First-principles data

Formula, Symmetry, System, Theory, Remark, Result
atomic N on the Al-terminated θ-CuAl2(001) surface, -, "weakest-bound N at 5.5 atoms/nm² (4/cell), most stable site, others still adsorbed", rev-vdW-DF2, -, "N vib. freq. (fixed host, min. of 3 modes) 402 cm⁻¹; second lowest of the three N normal-mode frequencies in a rigid host 550 cm⁻¹; N vib. freq. (fixed host, max. of 3 modes) 633 cm⁻¹"
"layered hexagonal phase of GaN with an yttrium cation fraction of 33.3%, constrained to stay flat", -, "εxx = εyy = +3% referred to the wurtzite phase's (0001) plane, one SQS realization, Ga32Y16N48", r²SCAN, not checked against measurements, unit-cell parameter a 3.507 angstrom; c-axis length 4.919 angstrom
"In-Ga-Zn oxide (amorphous, 1:3:2 metal atomic ratio)", -, "O atom (bonded to 1 Ga and 2 Zn; 2.90 Å from the defect) at interstitial H (charge -1; as H on metal; nearest metals Ga at 1.6 Å, Zn at 1.8 Å, Ga at 3.0 Å, Ga at 3.3 Å and Zn at 3.4 Å)", r²SCAN, such values missed their lab check; a learned potential made the glass; usually not the lowest form at this charge, ¹⁷O C_Q 5.61 MHz; EFG tensor asymmetry 0.50
monoclinic zirconium(IV) oxide, P21/c, "C interstitial defect, charge -1, spin 1/2, about C1 symmetry, nucleus: Zr with 7 O at 2.13 to 2.33 Å and 1 C at 2.19 Å, 2.19 Å from the atom with the most spin", HSE, this charge is never the stable one; the isotropic part lacks core polarization, ⁹¹Zr dipolar hyperfine term T (A∥ = a_iso + 2T) -3.39 MHz
W(110) surface with a 1/2 ML (2×1) oxygen overlayer in threefold sites, -, surface W atom (bonded to 2 O and 10 W; 1.1 Å below the surface's top heavy atom; one of 8 alike), r²SCAN ΔSCF on r²SCAN+rVV10 geometries, "its lab check passed, but had no case like this", "W 4f7/2 core-electron binding energy (CEBE) from EF on a scale anchored to one measured line 31.77 eV; W 4f7/2 binding energy shift relative to the substrate peak 0.37 eV; W 4f7/2 CLS in the initial-state approximation, relative to the substrate peak 0.48 eV; ΔBE_final(W 4f7/2) vs. substrate peak -0.11 eV"
"As_Ti in Al3Ti(110) (Al-terminated, site depth 4.0 Å)", -, off-site relaxation of As, rev-vdW-DF2, -, height h of As above the top atoms of the bare surface -2.71 angstrom; off-centre displacement of the arsenic atom 1.32 angstrom; As–Al nearest-neighbour distance 2.56 angstrom; As–Ti nearest-neighbour distance 3.02 angstrom; AIM atomic charge q_As -1.52 e; greatest distance moved by a host atom 0.96 angstrom
fourth transition state in the aqueous cleavage of the Si-O bond of SiF3-OSi(OH)3 (a cluster model of SiO2) by NH2O⁻, -, "3 further explicit waters, etchant at 1 mol/L, associative path; at this point: Si-O breaks and H transfer", B3LYP-D4/C-PCM, -, length of the Si–O bond to the leaving group 2.368 angstrom; imaginary frequency (absolute value) 84 cm⁻¹
bulk ZnO (P63mc) in which gallium occupies 6.25% of the zinc positions (impurity density 2.6×10²¹ cm⁻³), -, "periodic neutral impurities, r2SCAN lattice of the undoped host", r²SCAN, not checked against measurements, average linear lattice expansion if the cell were free to relax 0.243 %; eigenstrain along the c axis 0.428 %; lattice strain perpendicular to the c axis upon cell relaxation 0.150 %; Δa/a per unit doping concentration 0.92 Å3; calculated band gap change due to dopant-induced lattice strain alone -0.014 eV
cubic carbon, Fd-3m, "Be at a substitutional site, q = -2", r²SCAN, -, nearest-neighbor Be–C distance (4 C atoms) 1.64 angstrom; k_stretch(Be–C) for the 4 nearest C atoms 14.6 eV/Å²
gas-phase dissociation Si(NMe2)(OH)⁺ → Si(OH)⁺ + NMe2, -, -, ωB97M-V//ωB97X-D3(BJ), not checked against measurements, fragmentation energy at 0 K 2.15 eV
"aqueous conversion of [Mn(NO3)(OH)(H2O)4] (octahedral, sextet, ligand bound by 1 O) to [Mn(NO3)(OH)(H2O)2] (trigonal bipyramidal, sextet, ligand bound by 2 O)", -, "balanced by liquid water; ligand, in any protonation state: nitrate", LC-ωPBE-D3(BJ)/SMD//B3LYP-D4 with no outer waters, not checked against measurements, ΔG°(25 °C) -8.5 kJ/mol
amorphous InGaZnO4 bearing 6.9 OH groups per square nanometer, -, "W atom (in F4HOW; bonded to 4 F and O, and to 2 O of the surface) of the adsorbed product of the step O-WF5* + H2O → O-WF4(OH)* + HF (earlier: WF6 binds at O-H and loses F as HF), 0.86 nm⁻² coverage", r²SCAN on r²SCAN+rVV10 geometries, "one small patch, and a learned potential made the glass; the surface is metastable, as it has a lower form; the product may have lower forms; less sure, as electrons probably drifted into a level that the hole pulls down", "W Bader charge (core-hole state, incl. hole charge) 3.09 e; ΔN_Bader of the adsorbate (core-hole state minus ground state, overestimates charge transfer) 0.62"